Simulation summary

When Pb4ZnS5 (I-4m2) is calculated with DFT-PBEsol, the frequency of the lowest Γ-point optical mode (negative values denote imaginary frequencies) is -53.58 cm⁻¹. We ran DFT (LDA) on Ga2TeSe (P-6m2) (+2.4% uniaxial strain along [11-20]) and found that its frequency of the lowest Γ-point optical mode (negative values denote imaginary frequencies) is 22.59 cm⁻¹. When AuBC4N4 (P-43m) is calculated with DFT-PBEsol (remark: doubtful: two programs disagree under PBEsol), the frequency of the lowest Γ-point optical mode (negative values denote imaginary frequencies) is -44.56 cm⁻¹. We ran HSE12s on tetragonal AlNSr (P4/nmm) and found that its frequency of the lowest Γ-point optical mode (negative values denote imaginary frequencies) is 97.93 cm⁻¹.